Simulation summary

K2LiAlH6 (Fm-3m), pressure: 4.5 GPa by DFT (PBEsol) → cell volume per atom 10 Å³ per atom
Ga2AlPN2 (Imm2) by DFT (r2SCAN) → E_form -0.6 eV/atom
ordered Mg0.6Zn0.2Cd0.2 (Imm2), pressure: 0.5 GPa by PET-OMat-S (machine-learned potential) → lowest optical phonon frequency at Γ (imaginary shown as negative) 29.77 1/cm
ordered Si0.5Ge0.125Sn0.375 (Cmm2) by DFT (r2SCAN) (remark: without LO-TO splitting) → highest phonon wavenumber at q = 0 (without LO–TO splitting) 426 1/cm
TiNiSb (P63mc) by PET-OMat-S (machine-learned potential) → Voigt–Reuss–Hill shear modulus 56.32 GPa, E_Hill 145.5 GPa, elastic stiffness c11 222.0 GPa, elastic stiffness c12 119.4 GPa, elastic stiffness c13 65.75 GPa, elastic stiffness c33 145.7 GPa
Ga3AlAs3Sb (R3m) by DFT (PBEsol) → cell volume per atom 24 Å³ per atom
Cu2GaAlS3Se (P1) by PET-MAD-S 1.6 (machine-learned potential) → E_form -0.8 eV/atom
Al2SnSi3O11 (P1) by rVV10 (remark: without LO-TO splitting) → highest phonon wavenumber at q = 0 (without LO–TO splitting) 1056 1/cm